MACE-MPA-0 (machine-learned potential) gives HgZn3STe3 (P3m1) (+2.4% biaxial strain in the (10-10) plane, other dimensions held) (remark: without LO-TO splitting) a top zone-centre optical mode of 256 1/cm. SevenNet-l3i5+D3(BJ) (machine-learned potential) predicts that rhombohedral ordered Cd₀.₆Hg₀.₄S (R3m) (-3% uniaxial strain along [0001], other dimensions held) (remark: without LO-TO splitting) has a top zone-centre optical mode of 296 1/cm. GGA-PBEsol predicts that tetragonal Ni₂CuSn (I4/mmm) (remark: without LO-TO splitting) has a top zone-centre optical mode of 247 1/cm. r²SCAN predicts that cubic Rh₂CuV (Fm-3m) (on the lattice of Rh2CuPb) (remark: without LO-TO splitting) has a top zone-centre optical mode of 154 1/cm. PET-OMAD-S+D3(BJ) (machine-learned potential) gives hexagonal CsScS₂ (P6₃/mmc) (remark: without LO-TO splitting) a top zone-centre optical mode of 374 1/cm. r²SCAN predicts that MoNi5 (Cmmm) (at 4 GPa) (remark: without LO-TO splitting) has a top zone-centre optical mode of 282 1/cm. rVV10 gives rhombohedral Pb₃Sb₂S₄Te₂ (R-3m) (remark: without LO-TO splitting) a top zone-centre optical mode of 229 1/cm. MACE-MPA-0 (machine-learned potential) gives tetragonal Pd₂Si (P4/nmm) (remark: without LO-TO splitting) a top zone-centre optical mode of 431 1/cm. r²SCAN gives tetragonal ZrTe (P4/nmm) (remark: without LO-TO splitting) a top zone-centre optical mode of 200 1/cm. HSE gives tetragonal Ag₂InAuSn₂ (P-4m2) (remark: without LO-TO splitting) a top zone-centre optical mode of 153 1/cm. GGA-PBEsol gives AuSiAs (R3m) (remark: without LO-TO splitting) a top zone-centre optical mode of 484 1/cm. GGA-PBEsol predicts that monoclinic Mg₂CdSc₆In₃ (C2/m) (+2.4% biaxial strain in the (100) plane) (remark: without LO-TO splitting) has a top zone-centre optical mode of 286 1/cm.